Relaxed structures from a DFT study of CH3CHOH adsorbed on Ru(0001) precovered with 2.9 CH2CHCH2 per nm²

They can include metastable forms and reference structures, such as a clean host or a free molecule. Learned potentials proposed many of the starting structures, and made any amorphous part.

A slab (C11H20ORu64), relaxed in rev-vdW-DF2 with the first 32 atoms held:
96
Lattice="10.8425 0 0 -5.4212 9.3898 0 0 0 22.5" pbc="T T F"
Ru 0 1.565 6
Ru 2.711 1.565 6
Ru 5.421 1.565 6
Ru 8.132 1.565 6
Ru -1.355 3.912 6
Ru 1.355 3.912 6
Ru 4.066 3.912 6
Ru 6.777 3.912 6
Ru -2.711 6.26 6
Ru 0 6.26 6
Ru 2.711 6.26 6
Ru 5.421 6.26 6
Ru -4.066 8.607 6
Ru -1.355 8.607 6
Ru 1.355 8.607 6
Ru 4.066 8.607 6
Ru 1.355 0.783 8.138
Ru 4.066 0.783 8.138
Ru 6.777 0.783 8.138
Ru 9.487 0.783 8.138
Ru 0 3.13 8.138
Ru 2.711 3.13 8.138
Ru 5.421 3.13 8.138
Ru 8.132 3.13 8.138
Ru -1.355 5.477 8.138
Ru 1.355 5.477 8.138
Ru 4.066 5.477 8.138
Ru 6.777 5.477 8.138
Ru -2.711 7.825 8.138
Ru 0 7.825 8.138
Ru 2.711 7.825 8.138
Ru 5.421 7.825 8.138
Ru -2.706 6.252 10.249
Ru -0.004 1.562 10.259
Ru 2.718 1.566 10.276
Ru 5.423 1.564 10.258
Ru 8.128 1.57 10.279
Ru -1.357 3.917 10.264
Ru 1.362 3.9 10.269
Ru 4.062 3.904 10.263
Ru 6.78 3.914 10.27
Ru 0.005 6.267 10.301
Ru 2.706 6.254 10.252
Ru 5.425 6.261 10.267
Ru -4.068 8.598 10.256
Ru -1.347 8.608 10.273
Ru 1.359 8.599 10.266
Ru 4.068 8.592 10.275
Ru 1.345 0.779 12.297
Ru 6.77 0.788 12.304
Ru 9.482 0.805 12.295
Ru -0.01 3.108 12.297
Ru 5.388 3.137 12.306
Ru -1.35 5.455 12.315
Ru 1.356 5.458 12.338
Ru 4.09 5.468 12.288
Ru -2.736 7.823 12.292
Ru 4.045 0.798 12.389
Ru 8.116 3.11 12.414
Ru 2.676 3.172 12.403
Ru 6.767 5.466 12.371
Ru -0.051 7.816 12.386
Ru 2.726 7.857 12.367
Ru 5.417 7.855 12.427
C 8.125 4.37 14.442
C 4.092 0.715 14.549
C 2.289 3.685 14.464
O 1.766 5.087 14.518
C 6.958 5.23 14.513
C 4.47 7.607 14.523
C -0.402 7.747 14.527
C 3.112 8.154 14.475
C 5.633 8.432 14.545
C -0.236 9.171 14.47
H 6.202 0.181 14.623
C 8.077 2.95 14.593
H -1.728 4.855 14.568
H 2.538 5.686 14.584
H 0.055 0.11 14.749
H 0.273 2.915 14.717
H 4.595 6.56 14.831
H -1.405 7.408 14.826
H 3.079 9.222 14.755
H 4.337 1.707 14.943
H 6.066 4.742 14.934
H 3.157 0.309 14.956
H 8.973 2.441 14.959
H 7.14 2.53 14.977
H 3.249 3.69 15.01
H 7.147 6.207 14.969
H 0.394 7.14 14.964
H -4.289 8.039 14.981
H 2.364 7.606 15.065
C 1.262 2.874 15.222
H 1.562 1.818 15.269
H 1.123 3.255 16.251

A slab (C11H20ORu64), relaxed in rev-vdW-DF2 with the first 32 atoms held:
96
Lattice="10.8425 0 0 -5.4212 9.3898 0 0 0 22.5" pbc="T T F"
Ru 0 1.565 6
Ru 2.711 1.565 6
Ru 5.421 1.565 6
Ru 8.132 1.565 6
Ru -1.355 3.912 6
Ru 1.355 3.912 6
Ru 4.066 3.912 6
Ru 6.777 3.912 6
Ru -2.711 6.26 6
Ru 0 6.26 6
Ru 2.711 6.26 6
Ru 5.421 6.26 6
Ru -4.066 8.607 6
Ru -1.355 8.607 6
Ru 1.355 8.607 6
Ru 4.066 8.607 6
Ru 1.355 0.783 8.138
Ru 4.066 0.783 8.138
Ru 6.777 0.783 8.138
Ru 9.487 0.783 8.138
Ru 0 3.13 8.138
Ru 2.711 3.13 8.138
Ru 5.421 3.13 8.138
Ru 8.132 3.13 8.138
Ru -1.355 5.477 8.138
Ru 1.355 5.477 8.138
Ru 4.066 5.477 8.138
Ru 6.777 5.477 8.138
Ru -2.711 7.825 8.138
Ru 0 7.825 8.138
Ru 2.711 7.825 8.138
Ru 5.421 7.825 8.138
Ru 2.709 1.554 10.245
Ru 1.356 3.919 10.243
Ru 1.361 8.607 10.248
Ru 0.022 1.576 10.265
Ru 5.423 1.565 10.281
Ru 8.139 1.563 10.26
Ru -1.341 3.906 10.268
Ru 4.087 3.91 10.254
Ru 6.781 3.923 10.3
Ru -2.712 6.26 10.263
Ru 0.015 6.259 10.264
Ru 2.715 6.26 10.265
Ru 5.432 6.262 10.272
Ru -4.065 8.604 10.273
Ru -1.355 8.606 10.276
Ru 4.059 8.593 10.293
Ru 1.36 0.791 12.305
Ru 6.794 0.778 12.313
Ru 9.532 0.785 12.309
Ru 5.438 3.076 12.338
Ru 8.158 3.152 12.326
Ru -1.324 5.498 12.299
Ru 1.317 5.466 12.308
Ru 4.054 5.456 12.31
Ru 5.423 7.844 12.33
Ru 4.074 0.859 12.366
Ru -0.069 3.14 12.399
Ru 2.679 3.17 12.366
Ru 6.778 5.47 12.4
Ru -2.701 7.849 12.378
Ru 0.014 7.832 12.358
Ru 2.736 7.81 12.399
C -1.146 2.81 14.226
H 8.557 3.019 14.231
C 4.39 2.067 14.254
C 2.938 4.163 14.305
H 7.109 0.278 14.441
H 5.271 2.775 14.372
H 3.85 4.793 14.434
C 6.74 6.99 14.376
H 5.747 7.498 14.44
C 1.64 8.551 14.36
O 9.673 1.352 14.526
C 3.107 2.741 14.472
C -2.94 7.822 14.528
C 0.331 7.943 14.492
H -0.222 1.081 14.582
C 6.737 5.565 14.564
C 2.874 7.856 14.568
H 2.055 4.626 14.764
H 4.615 1.215 14.913
H 3.721 8.449 14.914
H -0.441 8.591 14.915
H -3.121 8.846 14.878
H 2.322 2.181 14.99
H 5.815 5.124 14.955
H 7.639 5.145 15.022
H 0.336 6.947 14.955
H 2.802 6.864 15.027
H -2.085 7.339 15.011
H -0.759 4.648 15.299
C -0.651 3.564 15.454
H 0.415 3.36 15.64
H -1.22 3.27 16.355

A slab (C11H20ORu64), relaxed in rev-vdW-DF2 with the first 32 atoms held:
96
Lattice="10.8425 0 0 -5.4212 9.3898 0 0 0 22.5" pbc="T T F"
Ru 0 1.565 6
Ru 2.711 1.565 6
Ru 5.421 1.565 6
Ru 8.132 1.565 6
Ru -1.355 3.912 6
Ru 1.355 3.912 6
Ru 4.066 3.912 6
Ru 6.777 3.912 6
Ru -2.711 6.26 6
Ru 0 6.26 6
Ru 2.711 6.26 6
Ru 5.421 6.26 6
Ru -4.066 8.607 6
Ru -1.355 8.607 6
Ru 1.355 8.607 6
Ru 4.066 8.607 6
Ru 1.355 0.783 8.138
Ru 4.066 0.783 8.138
Ru 6.777 0.783 8.138
Ru 9.487 0.783 8.138
Ru 0 3.13 8.138
Ru 2.711 3.13 8.138
Ru 5.421 3.13 8.138
Ru 8.132 3.13 8.138
Ru -1.355 5.477 8.138
Ru 1.355 5.477 8.138
Ru 4.066 5.477 8.138
Ru 6.777 5.477 8.138
Ru -2.711 7.825 8.138
Ru 0 7.825 8.138
Ru 2.711 7.825 8.138
Ru 5.421 7.825 8.138
Ru 2.716 1.558 10.246
Ru 1.354 3.911 10.236
Ru 0.006 1.562 10.264
Ru 5.433 1.559 10.273
Ru 8.141 1.563 10.254
Ru -1.352 3.912 10.273
Ru 4.041 3.928 10.263
Ru 6.793 3.912 10.271
Ru -2.709 6.264 10.253
Ru 0.011 6.256 10.267
Ru 2.715 6.253 10.255
Ru 5.415 6.259 10.273
Ru -4.058 8.599 10.267
Ru -1.354 8.612 10.3
Ru 1.363 8.623 10.274
Ru 4.08 8.603 10.296
Ru 1.334 0.805 12.301
Ru 4.053 0.815 12.332
Ru 9.523 0.809 12.333
Ru 0.024 3.156 12.3
Ru 5.432 3.169 12.291
Ru -1.354 5.456 12.302
Ru 6.809 5.489 12.302
Ru 0.005 7.807 12.322
Ru 2.731 7.798 12.32
Ru 6.782 0.793 12.372
Ru 2.664 3.109 12.407
Ru 8.173 3.151 12.384
Ru 4.098 5.408 12.383
Ru 1.3 5.527 12.379
Ru -2.692 7.835 12.384
Ru 5.425 7.843 12.39
H 5.429 3.5 14.242
C 4.527 4.209 14.218
C 1.027 6.624 14.207
H 0.339 7.565 14.191
C 8.185 1.659 14.329
C 3.127 2.05 14.29
H 9.129 1.044 14.381
H 4.063 1.427 14.359
C -4.006 7.16 14.393
C 6.955 0.926 14.526
C 8.359 3.07 14.548
C 3.277 3.474 14.469
H 6.815 6.049 14.475
H 2.984 6.55 14.5
O 2.322 7.282 14.526
C -2.716 7.776 14.544
C 5.579 7.847 14.547
H 2.283 1.577 14.805
H -1.483 3.391 14.855
H -1.916 7.123 14.904
H 1.656 9.311 14.934
H 6.153 1.494 15.013
H 4.806 4.968 14.969
H 4.771 7.271 15.004
H -2.705 8.767 15.009
H 5.649 8.862 14.96
H 7.55 3.59 15.074
H 2.51 3.977 15.061
H -0.513 5.529 15.253
C 0.51 5.89 15.439
H 1.123 5.01 15.678
H 0.501 6.555 16.321

A slab (C11H20ORu64), relaxed in rev-vdW-DF2 with the first 32 atoms held:
96
Lattice="10.8425 0 0 -5.4212 9.3898 0 0 0 22.5" pbc="T T F"
Ru 0 1.565 6
Ru 2.711 1.565 6
Ru 5.421 1.565 6
Ru 8.132 1.565 6
Ru -1.355 3.912 6
Ru 1.355 3.912 6
Ru 4.066 3.912 6
Ru 6.777 3.912 6
Ru -2.711 6.26 6
Ru 0 6.26 6
Ru 2.711 6.26 6
Ru 5.421 6.26 6
Ru -4.066 8.607 6
Ru -1.355 8.607 6
Ru 1.355 8.607 6
Ru 4.066 8.607 6
Ru 1.355 0.783 8.138
Ru 4.066 0.783 8.138
Ru 6.777 0.783 8.138
Ru 9.487 0.783 8.138
Ru 0 3.13 8.138
Ru 2.711 3.13 8.138
Ru 5.421 3.13 8.138
Ru 8.132 3.13 8.138
Ru -1.355 5.477 8.138
Ru 1.355 5.477 8.138
Ru 4.066 5.477 8.138
Ru 6.777 5.477 8.138
Ru -2.711 7.825 8.138
Ru 0 7.825 8.138
Ru 2.711 7.825 8.138
Ru 5.421 7.825 8.138
Ru -2.695 6.255 10.226
Ru 0.001 1.558 10.261
Ru 2.719 1.565 10.264
Ru 5.424 1.558 10.259
Ru 8.149 1.564 10.28
Ru -1.355 3.908 10.268
Ru 1.365 3.904 10.276
Ru 4.058 3.902 10.253
Ru 6.785 3.918 10.277
Ru 2.703 6.249 10.267
Ru 0.01 6.267 10.303
Ru 5.428 6.265 10.268
Ru -4.068 8.604 10.26
Ru -1.351 8.605 10.275
Ru 1.348 8.605 10.266
Ru 4.063 8.598 10.255
Ru 1.359 0.777 12.297
Ru 6.771 0.787 12.308
Ru -0.021 3.108 12.302
Ru 5.394 3.155 12.298
Ru -1.362 5.471 12.334
Ru 1.362 5.466 12.345
Ru 4.085 5.458 12.283
Ru -2.74 7.826 12.303
Ru 2.712 7.799 12.332
Ru 4.042 0.804 12.379
Ru 9.482 0.786 12.39
Ru 8.081 3.116 12.363
Ru 2.669 3.168 12.405
Ru 6.786 5.476 12.401
Ru -0.004 7.822 12.386
Ru 5.422 7.82 12.375
C -2.78 5.89 14.169
H -1.687 5.554 14.277
C 4.066 8.614 14.34
H 6.388 0.534 14.404
H 3.103 8.033 14.382
C -0.014 9.387 14.358
C 9.377 0.639 14.549
C 4.238 0.816 14.534
C 7.588 3.439 14.457
C 2.306 3.69 14.46
C 7.125 4.836 14.48
O 1.844 5.102 14.542
H 2.652 5.666 14.481
C 5.269 7.848 14.532
C 0.039 7.962 14.544
H 0.254 3.036 14.69
H -2.912 6.871 14.652
H 8.409 1.004 14.898
H 4.417 1.838 14.883
H 6.849 2.742 14.881
H 8.569 3.279 14.935
H 5.134 6.822 14.886
H 0.98 7.545 14.913
H 3.383 0.333 15.024
H 3.266 3.639 15.003
H -0.835 7.515 15.03
H -4.751 8.379 15.027
H -0.622 1.11 15.058
H 6.227 5.087 15.056
H 1.481 1.83 15.171
C 1.241 2.903 15.184
H 1.124 3.239 16.232

A slab (C11H20ORu64), relaxed in rev-vdW-DF2 with the first 32 atoms held:
96
Lattice="10.8425 0 0 -5.4212 9.3898 0 0 0 22.5" pbc="T T F"
Ru 0 1.565 6
Ru 2.711 1.565 6
Ru 5.421 1.565 6
Ru 8.132 1.565 6
Ru -1.355 3.912 6
Ru 1.355 3.912 6
Ru 4.066 3.912 6
Ru 6.777 3.912 6
Ru -2.711 6.26 6
Ru 0 6.26 6
Ru 2.711 6.26 6
Ru 5.421 6.26 6
Ru -4.066 8.607 6
Ru -1.355 8.607 6
Ru 1.355 8.607 6
Ru 4.066 8.607 6
Ru 1.355 0.783 8.138
Ru 4.066 0.783 8.138
Ru 6.777 0.783 8.138
Ru 9.487 0.783 8.138
Ru 0 3.13 8.138
Ru 2.711 3.13 8.138
Ru 5.421 3.13 8.138
Ru 8.132 3.13 8.138
Ru -1.355 5.477 8.138
Ru 1.355 5.477 8.138
Ru 4.066 5.477 8.138
Ru 6.777 5.477 8.138
Ru -2.711 7.825 8.138
Ru 0 7.825 8.138
Ru 2.711 7.825 8.138
Ru 5.421 7.825 8.138
Ru 6.795 3.917 10.248
Ru 0.016 1.562 10.257
Ru 2.725 1.574 10.267
Ru 5.417 1.55 10.253
Ru 8.132 1.563 10.277
Ru -1.347 3.919 10.286
Ru 1.359 3.899 10.266
Ru 4.049 3.914 10.254
Ru -2.706 6.262 10.262
Ru -0.004 6.268 10.281
Ru 2.719 6.266 10.273
Ru 5.432 6.268 10.27
Ru -4.067 8.616 10.272
Ru -1.349 8.606 10.275
Ru 1.356 8.616 10.263
Ru 4.071 8.605 10.263
Ru 1.395 0.793 12.317
Ru 4.037 0.809 12.314
Ru -0.014 3.118 12.309
Ru 8.154 3.086 12.337
Ru 5.388 3.167 12.349
Ru 1.368 5.47 12.324
Ru 4.068 5.515 12.298
Ru 6.772 5.465 12.313
Ru -2.701 7.848 12.32
Ru 2.708 7.818 12.306
Ru 9.486 0.755 12.362
Ru 6.786 0.854 12.367
Ru 2.66 3.17 12.424
Ru -1.361 5.473 12.381
Ru 5.438 7.807 12.404
Ru 0.018 7.876 12.387
C 6.994 2.16 14.232
C 5.666 4.316 14.229
C -1.311 7.135 14.343
H 7.915 2.807 14.385
H 6.623 4.886 14.365
H 2.579 5.75 14.44
H -2.291 7.686 14.385
C 5.414 9.099 14.423
H 0.93 0.293 14.507
C 9.59 0.437 14.497
C 5.75 2.892 14.458
C 2.278 3.736 14.47
O 1.794 5.154 14.501
C -1.374 5.705 14.533
C -0.154 7.963 14.544
C 5.531 7.688 14.583
H 0.262 2.929 14.706
H 4.83 4.852 14.699
H 7.144 1.256 14.841
H -2.314 5.327 14.946
H 6.49 7.29 14.926
H -0.352 8.995 14.858
H 3.327 9.226 14.872
H 9.64 1.423 14.973
H 4.944 2.393 15.005
H 3.225 3.721 15.033
H -0.491 5.257 14.997
H 4.661 7.168 14.999
H 0.701 7.5 15.049
C 1.231 2.977 15.251
H 1.57 1.948 15.429
H 1.033 3.459 16.227
